First-principles data

Formula & Method & Energy referenced to the starting point [eV] \\
\hline
Si: silicon with 1 Au, 2 C and 2 H added, and 2 Si removed, structure 78f5d9 & PBEsol & -0.54 \\